Computed values

1. Ti3Pd2Al2 (R-3m), neutral Ti vacancy (next to 6 Al, 6 Pd and 2 Ti), 28-atom cell, from the pure elements: SOGGA (remark: doubtful: it includes the strain energy of another functional's geometry) formation energy E_f 1.67 eV
2. NbTi3Si3Ge (Pm), neutral V_Nb defect, relative to the pure elements, supercell of 32 atoms: PBEsol (remark: doubtful: the cell, or its vacuum, may be too small for this result) formation energy E_f 1.48 eV
3. intermetallic YMnPt6 (P4/mmm), neutral V_Pt defect (next to 2 Mn, 8 Pt and 2 Y), relative to the pure elements, supercell of 32 atoms: HSE06 (remark: doubtful: it includes the strain energy of another functional's geometry) formation energy E_f 1.75 eV
4. intermetallic Nb14WFe (P4/mmm), neutral Fe_Nb defect (site 1 of 5), relative to the pure elements, supercell of 32 atoms: PBEsol formation energy E_f 0.23 eV